- α-cristobalite SiO₂(101) at a single-silanol coverage of 4.9 groups/nm², etch step (*O)3Si(CH3) + HCl(g) → (*O)3SiCl + CH4(g) (HCl replacing CH3), 1.63 nm² cell: transition-state theory on r²SCAN+rVV10 (remark: this method missed its lab check on barriers) log10 of the rate constant in s⁻¹ for reaction from the adsorbed state at 25 °C -22.2, log10 of the rate constant in s⁻¹ for reaction from the adsorbed state at 250 °C -7.3, log10 of the rate constant in s⁻¹ for reaction from the adsorbed state at 600 °C 0.6
- hydroxylated (-111)-oriented monoclinic HfO₂ surface with 2.3 × 10¹⁴ terminal and 2.3 × 10¹⁴ bridging OH per cm², band of the O-H stretch of hydrogen-bonded OH bonded to two Hf (one mode per cell) at the reacting site before the step O-H* + GaEt3 → O-GaEt2* + C2H6, 1.3 nm² cell: DFT (PBEsol) (remark: not checked against measurements; rough, from few k-points) infrared band strength per cell, summed over the two in-plane axes 2500 km/mol